First-principles data

Task: estimate the DFT-r2SCAN result for Li2CeYSe4 (space group P2/m).
Answer: nearest neighbours (Li–Se) 2.84 Å, nearest neighbours (Y–Se) 2.87 Å and nearest neighbours (Ce–Se) 2.95 Å

Task: estimate the DFT-r2SCAN result for Li2PHSe4 (space group Pmn21).
Answer: nearest neighbours (H–Se) 1.47 Å, nearest neighbours (P–Se) 2.17 Å and nearest neighbours (Li–Se) 2.52 Å

Task: estimate the DFT-r2SCAN result for Hf3Rh4Al (space group P4/mmm).
Answer: nearest neighbours (Hf–Rh) 2.77 Å and nearest neighbours (Rh–Al) 2.77 Å

Q: What does r²SCAN+U give for K3Li2VF8 (space group P-3m1)?
A: The nearest neighbours (Li–F) is 1.71 Å, the nearest neighbours (V–F) is 1.94 Å and the nearest neighbours (K–F) is 2.41 Å.

Q: What does r²SCAN+rVV10 give for KNa2Sn2Br7 (space group Imm2)?
A: The nearest neighbours (Sn–Br) is 2.81 Å, the nearest neighbours (Na–Br) is 2.92 Å and the nearest neighbours (K–Br) is 3.50 Å.

Task: estimate the r²SCAN+U result for Ca2Mo3O8 (space group P63mc).
Answer: nearest neighbours (Mo–O) 1.99 Å and nearest neighbours (Ca–O) 2.21 Å

Q: What does r²SCAN+rVV10 give for Eu4Bi3 (space group I-43d)?
A: The nearest neighbours (Eu–Bi) is 3.28 Å.

Q: What does DFT-r2SCAN give for V6IrGa (space group Amm2)?
A: The nearest neighbours (V–V) is 2.54 Å, the nearest neighbours (V–Ga) is 2.55 Å and the nearest neighbours (V–Ir) is 2.58 Å.

Task: estimate the r²SCAN+U result for Fe4OF6 (space group P-1).
Answer: nearest neighbours (Fe–O) 1.94 Å and nearest neighbours (Fe–F) 1.98 Å

Q: What does DFT-r2SCAN give for Zr3Au4Zn2 (space group C2/m)?
A: The nearest neighbours (Au–Zn) is 2.60 Å and the nearest neighbours (Zr–Zr) is 2.88 Å.

Q: What does DFT-r2SCAN give for LiSr2Si3 (space group Fddd)?
A: The nearest neighbours (Si–Si) is 2.37 Å, the nearest neighbours (Li–Si) is 2.55 Å and the nearest neighbours (Sr–Si) is 3.24 Å.

Task: estimate the DFT-r2SCAN result for Sr2Mg3In4 (space group Cmce).
Answer: nearest neighbours (Mg–In) 2.95 Å and nearest neighbours (Sr–In) 3.47 Å

Task: estimate the DFT-r2SCAN result for PbYIO6 (space group P-31c).
Answer: nearest neighbours (I–O) 1.89 Å, nearest neighbours (Y–O) 2.27 Å and nearest neighbours (Pb–O) 2.57 Å

Q: What does r²SCAN+rVV10 give for GdPuSe2 (space group R-3m)?
A: The nearest neighbours (Gd–Se) is 2.89 Å and the nearest neighbours (Pu–Se) is 2.94 Å.

Q: What does DFT-r2SCAN give for SrYIn (space group Pnma)?
A: The nearest neighbours (Y–In) is 3.15 Å and the nearest neighbours (Sr–In) is 3.46 Å.

Task: estimate the DFT-r2SCAN result for K3Sc2RhO6 (space group C2/m).
Answer: nearest neighbours (Rh–O) 2.13 Å, nearest neighbours (Sc–O) 2.13 Å and nearest neighbours (K–O) 2.65 Å